{"formula": "α-cristobalite SiO2(101) with 4.9 single silanols per nm²", "case": "one impact of a neutral 50 eV Ar atom, incident along the normal, aimed at a point 0.1 Å from the highest Si atom, on a line that passes 0.87 Å from O at the top and 1.68 Å from H 0.1 Å above the top, slab at 0 K, depths below the host's highest atom, negative above it", "xc": "r2SCAN molecular dynamics", "remark": "one trajectory, not a mean", "net potential-energy increase ΔE_p after 201.2 fs [eV]": 21.12, "net potential-energy increase ΔE_p after 281.8 fs [eV]": 16.93}